Calculated properties

DFT-r2SCAN run on tetragonal MgZr2Nb5 [P4/mmm, tetragonal] finished: bulk modulus B_0 = 102 GPa
r2SCAN+rVV10 run on orthorhombic K2BiF5 [Pnma, orthorhombic] finished: bulk modulus B_0 = 40 GPa
DFT-PBE run on cubic VRe [Pm-3m, cubic] finished: bulk modulus B_0 = 287 GPa
DFT-PBE run on tetragonal Hf2ZnGa [I4/mmm, tetragonal] finished: bulk modulus B_0 = 111 GPa